DFT results

a calculation of masses (PBEsol's bands fitted to HSE06's, with spin-orbit coupling) gives SrCaPb₂S₄ (P4mm, no. 99) (carriers: both) an electron mass in HSE06, in the lightest direction of 0.19 mₑ, a density-of-states mass of the electrons in HSE06 of 1.35 mₑ, an assured density-of-states mass of the electrons in HSE06 of 1.35 mₑ, a complexity factor of the electrons in HSE06 of 10.3, an assured complexity factor of the electrons in HSE06 of 10.3 and a least vertical distance from the electrons' band to the next, near its edge, in HSE06 of 0.13 eV.
a calculation of masses (PBEsol's bands fitted to HSE06's, with spin-orbit coupling) predicts that AgCuS (Cmcm, no. 63) (carriers: electrons) has an electron mass in HSE06, in the lightest direction of 0.43 mₑ, an electron mass in HSE06, in the heaviest direction of 0.79 mₑ, a density-of-states mass of the electrons in HSE06 of 0.92 mₑ, an assured density-of-states mass of the electrons in HSE06 of 0.58 mₑ, a complexity factor of the electrons in HSE06 of 2.0 and an assured complexity factor of the electrons in HSE06 of 1.3.
a calculation of masses (PBEsol's bands fitted to HSE06's, without spin-orbit coupling) predicts that AcGaO₃ (Pm3̄m, no. 221) (carriers: electrons) has an electron mass in HSE06, in the lightest direction of 0.28 mₑ, an electron mass in HSE06, in the heaviest direction of 0.28 mₑ, a density-of-states mass of the electrons in HSE06 of 0.28 mₑ, an assured density-of-states mass of the electrons in HSE06 of 0.28 mₑ, a complexity factor of the electrons in HSE06 of 1.0 and an assured complexity factor of the electrons in HSE06 of 1.0.
a calculation of masses (PBEsol's bands fitted to HSE06's, with spin-orbit coupling) predicts that RbHg₂AsBr₂ (P4̄m2, no. 115) (carriers: electrons) has an electron mass in HSE06, in the lightest direction of 0.14 mₑ, an electron mass in HSE06, in the heaviest direction of 0.27 mₑ, a density-of-states mass of the electrons in HSE06 of 0.17 mₑ, an assured density-of-states mass of the electrons in HSE06 of 0.17 mₑ, a complexity factor of the electrons in HSE06 of 1.0 and an assured complexity factor of the electrons in HSE06 of 1.0.
a calculation of masses (PBEsol's bands fitted to HSE06's, with spin-orbit coupling) gives RbICl₂ (R3̄m, no. 166) (carriers: both) an electron mass in HSE06, in the lightest direction of 0.50 mₑ, an electron mass in HSE06, in the heaviest direction of 2.12 mₑ, a density-of-states mass of the electrons in HSE06 of 1.89 mₑ, an assured density-of-states mass of the electrons in HSE06 of 1.89 mₑ, a complexity factor of the electrons in HSE06 of 2.5 and an assured complexity factor of the electrons in HSE06 of 2.5.
a calculation of masses (PBEsol's bands fitted to HSE06's, without spin-orbit coupling) predicts that ZrTiS₆ (Pm, no. 6) (carriers: electrons) has an electron mass in HSE06, in the lightest direction of 0.36 mₑ, an electron mass in HSE06, in the heaviest direction of 4.46 mₑ, a density-of-states mass of the electrons in HSE06 of 1.25 mₑ, an assured density-of-states mass of the electrons in HSE06 of 1.25 mₑ, a complexity factor of the electrons in HSE06 of 2.0 and an assured complexity factor of the electrons in HSE06 of 2.0.
a calculation of masses (PBEsol's bands fitted to HSE06's, without spin-orbit coupling) gives K₂RhInH₆ (Fm3̄m, no. 225) (carriers: electrons) an electron mass in HSE06, in the lightest direction of 0.30 mₑ, an electron mass in HSE06, in the heaviest direction of 0.30 mₑ, a density-of-states mass of the electrons in HSE06 of 4.73 mₑ, an assured density-of-states mass of the electrons in HSE06 of 4.73 mₑ, a complexity factor of the electrons in HSE06 of 63.0 and an assured complexity factor of the electrons in HSE06 of 63.0.
a calculation of masses (PBEsol's bands fitted to HSE06's, with spin-orbit coupling) predicts that Pb₂TeI₂ (P3̄m1, no. 164) (carriers: electrons) has an electron mass in HSE06, in the lightest direction of 0.14 mₑ, an electron mass in HSE06, in the heaviest direction of 5.03 mₑ, a density-of-states mass of the electrons in HSE06 of 0.36 mₑ, an assured density-of-states mass of the electrons in HSE06 of 0.36 mₑ, a complexity factor of the electrons in HSE06 of 2.2 and an assured complexity factor of the electrons in HSE06 of 2.2.
HSE06 hybrid DFT gives BaSrZnN₂ (P4/mmm, no. 123) (carriers: both) an electron mass in HSE06, in the lightest direction of 0.36 mₑ, an electron mass in HSE06, in the heaviest direction of 1.16 mₑ, a density-of-states mass of the electrons in HSE06 of 0.91 mₑ, an assured density-of-states mass of the electrons in HSE06 of 0.91 mₑ, a complexity factor of the electrons in HSE06 of 1.6 and an assured complexity factor of the electrons in HSE06 of 1.6.
a calculation of masses (PBEsol's bands fitted to HSE06's, without spin-orbit coupling) gives ZrCl₂ (P6₃/mmc, no. 194) (carriers: electrons) an electron mass in HSE06, in the lightest direction of 0.78 mₑ, an electron mass in HSE06, in the heaviest direction of 0.79 mₑ, a density-of-states mass of the electrons in HSE06 of 2.59 mₑ, an assured density-of-states mass of the electrons in HSE06 of 2.59 mₑ, a least vertical distance from the electrons' band to the next, near its edge, in HSE06 of 0.34 eV and a limited density-of-states mass of the electrons in HSE06 of 2.59 mₑ.
a calculation of masses (PBEsol's bands fitted to HSE06's, with spin-orbit coupling) predicts that AlSiTe₃ (P3̄1m, no. 162) (carriers: electrons) has an electron mass in HSE06, in the lightest direction of 0.46 mₑ, an electron mass in HSE06, in the heaviest direction of 0.57 mₑ, a density-of-states mass of the electrons in HSE06 of 1.26 mₑ, an assured density-of-states mass of the electrons in HSE06 of 0.56 mₑ, a complexity factor of the electrons in HSE06 of 4.1 and an assured complexity factor of the electrons in HSE06 of 1.3.